DFT results

We ran r²SCAN on Al$_{5}$AsP$_{4}$ (space group No. 44) (remark: doubtful) and found that its mean electron effective mass is 0.32 electron masses. When a neutral Se vacancy defect (site 3 of 4) in NbS$_{4}$Se$_{4}$W$_{3}$ (space group No. 156) (36-atom cell, chemical potentials of the pure elements) is calculated with MACE-MPA-0 (machine-learned potential) (remark: doubtful: it includes the strain energy of another functional's geometry), the formation energy is 2.33 eV. We ran GGA-PBE on hcp Ag (space group P63/mmc) and found that its density of states within about 0.2 eV of the Fermi level is 0.293 states/eV per atom. We ran PBE0@PBE on the tantalum pentoxide(010) surface (space group No. 65) (film thickness 12.9 Å) and found that its electron affinity is 3.70 eV. In experiments on Ta2O5 (phase not stated), the electron affinity is 3.3 eV. When the hcp iron(0001) surface (film thickness 9.6 Å) is calculated with GGA-PBEsol (remark: doubtful), the work function is 5.30 eV. As measured, Fe (α) has a work function of 4.5 eV (Richardson value, thermionic emission). We ran GGA-PBEsol on CoNiSi$_{4}$ (space group No. 123) (at a (001) biaxial strain of -1%) and found that its lattice constant a is 3.733 Å and its lattice constant c is 5.398 Å. We ran GGA-PBE on MoReSe$_{4}$ (space group No. 51) and found that its density of states within about 0.4 eV of the Fermi level is 0.378 states/eV per atom. We ran GGA-PBE on the CoFe(010) surface (space group No. 38) (film thickness 8.0 Å) and found that its mean distance to the nearest neighbour is 2.409 Å, its distance between the film's outermost nuclei is 6.130 Å and its shortest distance between two atoms is 2.367 Å.